First-principles data

1. Al/Cu(100) (single adatom, 3% biaxial compression): r²SCAN+rVV10 adatom–Cu bond length (shortest) at the lowest-barrier diffusion transition state 2.33 Å, height h at the TS of the most favorable hop, above the top atom of the clean surface 1.92 Å, q$_{Bader}$(TS), lowest-barrier hop 0.82 e, abs(m$_{s}$) of the adatom from Hirshfeld partitioning, saddle point of the lowest-barrier hop 0.00 μ_B
2. the gas-phase protolysis WO(NH2)F3 + NH3 → WO(NH2)2F2 + HF: collision-limit rate theory on ωB97M-V//ωB97X-D3(BJ) (remark: this method missed its lab check on rates; no saddle was found, and the real rate may be far lower) upper bound on log10(k$_{∞}$/cm³ molecule⁻¹ s⁻¹) at 100 °C -15.9, upper bound on log10(k$_{∞}$/cm³ molecule⁻¹ s⁻¹) at 200 °C -14.6, upper bound on log10(k$_{∞}$/cm³ molecule⁻¹ s⁻¹) at 300 °C -13.7, upper bound on log10(k$_{∞}$/cm³ molecule⁻¹ s⁻¹) at 400 °C -13.1
3. monoclinic HfO$_{2}$ (#14), pair made of a carbon atom occupying an oxygen lattice site and a silicon atom occupying a hafnium lattice site (CO–SiHf), O site type: 4 × Hf at mean 2.20 Å, spin polarization 1 μB at q = +1 and 0 μB at q = 0: r²SCAN + one-dimensional multiphonon theory with HSE06 coupling (remark: it has rearranged away from the named sites; one charge is never the lowest (negative U); other routes probably dominate; such values missed their lab check badly, and real capture can be far faster) direct MPE electron capture cross section at room temperature (initial charge +1) 9.1e-17 cm²
4. intermediate in the aqueous cleavage of the Si-O bond of Si(CH3)(OH)2-OSiH3 (a cluster model of a low-k organosilicate) by acid hydrolysis with H3O⁺, 4 further explicit waters, etchant at 1 mol/L, associative path; at this point: adduct: B3LYP-D4/C-PCM Si–O(leaving group) distance 1.884 Å
5. β-Si$_{3}$N$_{4}$(10-10) covered with NH$_{2}$ (4.5 nm⁻²) and NH (4.5 nm⁻²), band of the Si-N stretch of NH2 bonded to Si (mixed with the motion of the slab's own bonds; one mode per cell) at the reacting site after the step N-H* + SiMe3(NMe2) → N-SiMe3* + HNMe2, cell covering 1.3 square nanometres: r²SCAN+rVV10 (remark: not checked against measurements; the product may have lower forms) out-of-plane IR intensity per cell 9.0 km/mol
6. gaseous Cr(CO)5(PF3), name: pentacarbonyl(trifluorophosphine)chromium: binary-encounter-Bethe (BEB) theory on G0W0 levels//ωB97X-D3(BJ) (remark: not checked against measurements) electron-impact ionisation rate coefficient for Maxwellian electrons at kT = 2 eV 5.1e-16 m³/s, electron-impact ionisation rate coefficient for Maxwellian electrons at kT = 3 eV 3.5e-15 m³/s, electron-impact ionisation rate coefficient for Maxwellian electrons at kT = 5 eV 2.2e-14 m³/s, electron-impact ionisation rate coefficient for Maxwellian electrons at kT = 10 eV 1.3e-13 m³/s
7. amorphous In-Zn mixed oxide with a molar In-to-Zn ratio of 1:5, O atom (bonded to 1 In and 3 Zn; 3.36 Å from the defect) at an O vacancy holding two H (charge +2; as one H on metal and a hydroxyl; the missing O was bonded to 2 In and 2 Zn; nearest metals Zn at 1.9 Å, Zn at 1.9 Å, In at 2.6 Å, In at 2.9 Å and Zn at 3.3 Å): LAK on r²SCAN geometries (remark: such values missed their lab check; a learned potential made the glass) ¹⁷O quadrupolar coupling constant C_Q -1.72 MHz
8. CH3CH2SH on clean Ru(10-10), molecularly adsorbed at 1.09 per nm²: r²SCAN+rVV10 (remark: at best metastable, as a reacted form is lower in r2SCAN+rVV10) closest bonding distance of adsorbate S to surface Ru 2.30 Å, largest-magnitude change in S-H bond length on adsorption (signed) 0.018 Å, largest-magnitude change in S-C bond length on adsorption (signed) 0.010 Å
9. gaseous Fe(CO)3(PF3), name: tricarbonyl(trifluorophosphine)iron: G0W0@ωB97X-D3(BJ)//ωB97X-D3(BJ) (remark: not checked against measurements; a ground state's spin is unsure) IE of occupied level 19, numbered from the top with degenerate levels merged 19.3 eV, IE of occupied level 20, numbered from the top with degenerate levels merged 19.6 eV, IE of occupied level 21, numbered from the top with degenerate levels merged 22.5 eV, IE of occupied level 22, numbered from the top with degenerate levels merged 35.2 eV, IE of occupied level 23, numbered from the top with degenerate levels merged 38.2 eV, IE of occupied level 24, numbered from the top with degenerate levels merged 39.7 eV
10. hydroxyl-terminated α-Al$_{2}$O$_{3}$(0001) at a bridging OH coverage of 15.3 nm⁻², surface O atom (bonded to 2 Al, and to W of the adsorbate; 0.1 Å above the adsorbate-free surface's top heavy atom) beside the adsorbed product of the step O-H* + O-WCl4* → (O)2WCl3* + HCl (earlier: WCl5 binds at O-H and loses Cl as HCl), 0.73 nm⁻² coverage: PBEsol ΔSCF on r²SCAN+rVV10 geometries (remark: its lab check passed, but had no case like this; the product may have lower forms; less sure, as electrons probably drifted into a level that the hole pulls down) O 1s core ionization energy (relative to the vacuum level of the surface with no adsorbate, calibrated using one experimental peak) 535.07 eV, XPS chemical shift of O 1s from the substrate component 0.73 eV
11. In$_{2}$O$_{3}$ in the amorphous state, O atom (bonded to 3 In; 3.62 Å from the defect) at interstitial H (charge +1; as a hydroxyl; nearest metals In at 2.5 Å, In at 2.6 Å, In at 2.6 Å, In at 3.0 Å and In at 3.4 Å): DFT-r2SCAN (remark: such values missed their lab check; a learned potential made the glass) ¹⁷O quadrupolar coupling constant C_Q 4.86 MHz, electric-field-gradient (EFG) asymmetry η 0.78
12. (101) surface of α-cristobalite SiO$_{2}$ with 4.9 Q³ silanols per nm², reaction O-H* + Si(OEt)4 + H2O → O-Si(OEt)3* + EtOH + H2O (first ligand exchange), calculated in a cell of 1.63 square nanometers: transition-state theory on r²SCAN+rVV10 (remark: this method missed its lab check on barriers; a higher saddle may lie on the way) log10 of the rate constant (s⁻¹) for reaction from the adsorbed state at 100 °C -3.9, log10 of the rate constant (s⁻¹) for reaction from the adsorbed state at 200 °C -0.6, log10 of the rate constant (s⁻¹) for reaction from the adsorbed state at 300 °C 1.5, log10 of the rate constant (s⁻¹) for reaction from the adsorbed state at 400 °C 3.0